First-principles data

monoclinic HgLi2S3SeSi in Cm was studied in HSE, where its volumetric mass density equals 4.053 g/cm3, its average nearest-neighbor distance equals 2.275 Å, its cell length a equals 7.886 Å, its b equals 7.806 Å, its unit-cell parameter c equals 6.780 Å and its lattice angle β of the conventional cell equals 124.9 °. Within MS-B86bl, monoclinic AlTa in P21/m is found to have a heat of formation of -0.23 eV/atom. Experiment gives AlTa (phase not stated) a formation enthalpy of -19.2 kcal/mol (298 K). ZrTiSi in P-62m was studied in GGA-PBEsol, where its room-temperature resistivity equals 36.0 μΩ·cm. Within r2SCAN-L, Hf2NbC2 in R-3m is found to have a heat of formation of -0.79 eV/atom. Within r2SCAN+rVV10, rhombohedral HgS4Zn3 in R3m is found to have a theoretical band gap of 1.23 eV. rhombohedral AlAs3In3P in R3m was studied in r²SCAN, where its lowest zone-center optical phonon frequency (negative if imaginary) equals 38.86 1/cm. Within r2SCAN+rVV10, ScGe2InSe5 in P3m1 is found to have a heat of formation of -0.77 eV/atom. cubic Na2Rh in Fm-3m (at 3 GPa) was studied in GGA-PBEsol, where its net spin moment equals 0.00 μB/atom. Within HSE, chalcopyrite As2SiZn (at 2 GPa) is found to have an average volume per atom of 21.1 A^3/atom. Within r²SCAN, tetragonal AuGaSe2 in I-42m is found to have a m_e* of 0.47 m0. orthorhombic As2Ga4PSb in Amm2 was studied in PET-OMAD-S (machine-learned potential), where its lowest zone-center optical phonon frequency (negative if imaginary) equals 46.37 1/cm, its orientation-averaged phonon thermal conductivity at 300 K equals 17.87 W m⁻¹ K⁻¹ and its direction-averaged lattice contribution to the thermal conductivity at 300 K with every element isotopically pure equals 18.18 W m⁻¹ K⁻¹. TaVGa2 in Amm2 (-0.8% biaxial strain in the (001) plane) was studied in rev-vdW-DF2, where its theoretical band gap equals 0.00 eV. Within GGA-PBEsol, rhombohedral AsF6Na in R-3 is found to have a m_e* of 1.02 m0. Within GGA-PBEsol, tetragonal AuLi4 in I4/mmm is found to have a heat of formation of -0.25 eV/atom. rhombohedral As2CdSn2 in R-3m was studied in LDA, where its average volume per atom equals 23.4 A^3/atom. Pb3SSeTe in P3m1 was studied in GGA-PBEsol (remark: without LO-TO splitting), where its highest Γ-point phonon frequency equals 218 1/cm. Within GGA-PBEsol, cubic Ru2ScZr in Fm-3m is found to have a dimensionless electron–phonon coupling λ_el-ph of 0.128 and an electron mean free path at 300 K of 28.90 nm. tetragonal AlAs4GaMgSn in I-4 was studied in HISS, where its theoretical E_g^dir equals 1.983 eV. Within GGA-PBEsol, RbScS2 in P63/mmc is found to have a heat of formation of -1.79 eV/atom. Within GGA-PBEsol, V2Fe in Cmcm (on the lattice of Ti2Fe) is found to have a lowest zone-center optical phonon frequency (negative if imaginary) of 112.4 1/cm. Within HSE, cubic CrGe4 in Im-3m is found to have a bulk elastic modulus of 69 GPa. Within HISS, FePt2Hg in P4/mmm (on the lattice of FePt2Zn) is found to have a theoretical band gap of 0.00 eV. monoclinic AsBGaSb in Cc was studied in r²SCAN, where its mean B-site bond distance (CN = 4) equals 2.213 Å. Within r²SCAN, orthorhombic InN4ScY2 in Cmmm (at 8 GPa) is found to have a longest Y bond length in the first coordination shell of 2.347 Å and a volumetric change of -4.042 %.